HgNO₃I in Pnma, No. 62 was studied in r²SCAN+rVV10, where its E above hull equals 0.0 meV/atom, its atomization energy per atom equals 2.97 eV/atom, its density equals 5.41 g/cm3 and its formation enthalpy with spin-orbit coupling equals -0.373 eV/atom.